Calculated properties

GaP, Rh(Ga), M_tot = 3 μ_B at q = -1, M_tot = 2 μ_B at q = -2; HSE06 (remark: such barriers missed their lab check, and real ones can be far lower); Marcus-theory energy barrier to electron capture, initial charge -1: 0.09 eV
a-In2O3, O atom (bonded to 3 In; 1.61 Å from the defect) at interstitial H (charge +1; as a hydroxyl; nearest metals In at 2.5 Å, In at 2.6 Å, In at 2.7 Å, In at 2.8 Å and In at 2.9 Å); r2SCAN (remark: such values missed their lab check; a learned potential made the glass); ¹⁷O quadrupolar coupling constant C_Q: 3.35 MHz; asymmetry ηQ of the quadrupole coupling tensor: 0.48